| formula | space group | method | remark | result |
|---|---|---|---|---|
| rhombohedral Hf3SeS5 | R3, no. 146 | r2SCAN+D3(BJ) | - | hole mass (harmonic mean over directions) 0.755 m_e |
| trigonal Zn2Sn4S3Se3 | P3m1, no. 156 | r2SCAN+SOC | doubtful: the gap is so narrow that the bands may be inverted | hole mass (harmonic mean over directions) 0.376 m_e |
| monoclinic AlRhI6 | C2, no. 5 | rVV10 | - | hole mass (harmonic mean over directions) 1.318 m_e; shear modulus (Hill average) 11.30 GPa; Young's modulus (Hill average) 28.58 GPa; Poisson's ratio (Hill average) 0.264 |
| tetragonal ScLaO2Te | I4mm, no. 107 | GGA-PBEsol | - | hole mass (harmonic mean over directions) 0.470 m_e |
| trigonal MgAs2O6 | P-31m, no. 162 | r²SCAN | doubtful: two programs disagree under PBEsol | hole mass (harmonic mean over directions) 3.060 m_e |
| rhombohedral BSiAsN4 | R3, no. 146 | r²SCAN | - | hole mass (harmonic mean over directions) 1.301 m_e |
| NbRhPb | F-43m | GGA-PBEsol | - | hole mass (harmonic mean over directions) 0.427 m_e; shear modulus (Hill average) 54.83 GPa; Young's modulus (Hill average) 147.7 GPa; elastic constant C11 236.3 GPa; elastic constant C12 122.3 GPa |
| TiGeN2O | Cc | r²SCAN | - | hole mass (harmonic mean over directions) 1.928 m_e; highest zone-centre vibration of the computed cell 893.7 cm⁻¹; energy of mixing from Ge2N2O and Ti2N2O in the Cmc21 structure 32.42 meV/atom |
| monoclinic Nb2Ca3O8 | C2/m, no. 12 | r2SCAN+D3(BJ)-ATM | - | hole mass (harmonic mean over directions) 1.744 m_e |
| GaSc3InN5 | Imm2 | r²SCAN | doubtful | hole mass (harmonic mean over directions) 0.468 m_e |
| rhombohedral InBiSb2Se6 | R3m, no. 160 | r2SCAN+D3(BJ) | - | hole mass (harmonic mean over directions) 0.559 m_e |
| Al4AsP3 | Pmm2 | HSE06 | doubtful | hole mass (harmonic mean over directions) 0.359 m_e |
| monoclinic AlGaInSb2As | Cc, no. 9 | r2SCAN+D3(BJ)-ATM | - | hole mass (harmonic mean over directions) 0.124 m_e |
| rhombohedral TlNO3 (thallium mononitrate) | R3m, no. 160 | HSE06 | doubtful | hole mass (harmonic mean over directions) 3.885 m_e |
| GaB2P3 | P3m1 | TASK | - | hole mass (harmonic mean over directions) 0.264 m_e |
| rhombohedral Zn5Mg2STe6 | R3m, no. 160 | r²SCAN | - | hole mass (harmonic mean over directions) 0.297 m_e |
| tetragonal Pb5SSe3Te | I4mm, no. 107 | GGA-PBEsol | doubtful: the gap is so narrow that the bands may be inverted | hole mass (harmonic mean over directions) 0.170 m_e |
| monoclinic Ca2Ba2SiGeS8 | Pm, no. 6 | GGA-PBEsol | - | hole mass (harmonic mean over directions) 0.685 m_e; highest zone-centre vibration of the computed cell 544.2 cm⁻¹ |
| BaTeI | Immm | GGA-PBEsol | - | hole mass (harmonic mean over directions) 1.242 m_e |
| rhombohedral SnGeBi2Te5 | R3m, no. 160 | LDA | doubtful: the gap is so narrow that the bands may be inverted | hole mass (harmonic mean over directions) 0.362 m_e |
| YScIn2N4 | R-3m | r²SCAN | - | hole mass (harmonic mean over directions) 0.625 m_e |
| Sc2InAlN4 | P4mm | HLE17 | doubtful | hole mass (harmonic mean over directions) 0.749 m_e |
| orthorhombic Ca2AsF | Pmmn, no. 59 | GGA-PBEsol | - | hole mass (harmonic mean over directions) 0.303 m_e; shear modulus (Hill average) 31.22 GPa; Young's modulus (Hill average) 78.67 GPa; Poisson's ratio (Hill average) 0.260; longitudinal speed of sound in a polycrystal 5.388 km/s |
| tetragonal InSc2LuN4 | I4/mmm, no. 139 | r²SCAN | doubtful: two programs disagree under PBEsol | hole mass (harmonic mean over directions) 0.416 m_e |